crystal & system & functional & remark & result \\
\hline
arsenic vacancy (V_As) in the vicinity of the HfO2/GaAs(110) interface & depth 7.1 Å into GaAs from interface 1 (top GaAs(110)/HfO2 interface), bonded to 4 Ga & TASK & one site in one model; the defect moves or rebonds away from this site; the same calculation in HSE06 missed its lab check & U_eff = E(q+1) + E(q−1) − 2E(q) at q = -1 0.57 eV; U_eff = E(q+1) + E(q−1) − 2E(q) at q = -2 -0.55 eV \\
H interstitial near the interface between Al2O3 and As-terminated GaAs(001) & 8.8 Å into the GaAs from interface 1, the upper As-terminated (001) face of GaAs against Al2O3, bonded to 1 As + 1 Ga at charge +1, bonded to 1 Ga at charge -1 & TASK & one site in one model; the same calculation in HSE06 missed its lab check & U_eff = E(q+1) + E(q−1) − 2E(q) at q = 0 -0.97 eV \\